Calculated properties

Calculations on wurtzite GaN (+0.75% biaxial strain in the (0001) plane) with PBEsol yield a static relative permittivity of 11. In the lab, unstrained GaN (P63mc) shows a static permittivity of 9 (300 K).

With LDA, we obtain for Cs2TlFeF6 [Fm-3m] a largest on-site spin moment of 4.078 Bohr magnetons.

With PBE, we obtain for ZrW2MoN4 [P2/m] (remark: doubtful: it includes the strain energy of another functional's geometry) an E_form of -0.6 eV per atom.

Calculations on SnO2 [C2/c] with PBEsol yield a CBM effective mass of 0.28 m₀. In experiments on SnO2 (P42/mnm), the electron mass is 0.3 m_e (density-of-states).

With PBEsol, we obtain for a nanosheet of LiBiBr4 (+0.5% biaxial strain in its plane) an ionisation energy of 7.0 eV.

Calculations on Cr3Au3C [Fd-3m] with PBE yield a net magnetic moment μ of 0.4 Bohr magnetons per atom.

Calculations on NaNbO2 [P-3m1] with PBE yield a ρ of 5.185 g/cm3, an average nearest-neighbor distance ⟨dNN⟩ of 2.184 angstrom, a unit-cell parameter a of 2.994 angstrom and a lattice parameter c of 24.41 angstrom.

Calculations on alpha-Sn [Fd-3m] (+1.6% uniaxial strain along [001]) with PBEsol yield a D(E) averaged from about 0.2 eV below to about 0.2 eV above EF of 0.069 states/eV per atom, an E(ε) − E(0) of 1.071 meV per atom and a tension-positive uniaxial stress of 0.636 GPa.